DFT results

Mn₅TcCr₄H₁₀ (P4/m) / r2SCAN / maximum atomic magnetic moment μ_max 2.95 Bohr magnetons / magnetization 0.00 T / magnitude of the spin polarization at the Fermi level 0.00 %
ZnGeF₄ (R3̄m) / r2SCAN / enthalpy of formation -2.3 eV per atom
RuAuF₇ (P2₁/c) / r2SCAN+rVV10 / enthalpy of formation -1.6 eV per atom
BeHgTe₂ (I4̄2d) / r2SCAN+rVV10 / net magnetic moment μ 0.0 Bohr magnetons per atom